{"formula": "hexagonal LuYIr6B3C", "sg": "P-6m2, No. 187", "xc": "RPBE", "DOS within ~0.4 eV of EF [states/eV per atom]": 0.359}
{"formula": "trigonal ZrMoS3Te", "sg": "P3m1, No. 156", "case": "neutral antisite Zr on the Mo sublattice, 24-atom cell", "xc": "PBE+D3(BJ)", "remark": "doubtful: the average over energy may be far from the value at the Fermi level itself, and can even change the other way", "DOS within ~0.4 eV of EF [states/eV per atom]": 0.635}
{"formula": "monoclinic ordered PtGe0.375Si0.625", "sg": "Cm, No. 8", "case": "substitutional As on the Si site (next to 6 Pt and 2 Si), 20% As", "xc": "r2SCAN", "DOS within ~0.4 eV of EF [states/eV per atom]": 0.286}
{"formula": "orthorhombic IrNiSi2", "sg": "Pmn2_1, No. 31", "xc": "PBE", "DOS within ~0.4 eV of EF [states/eV per atom]": 0.222}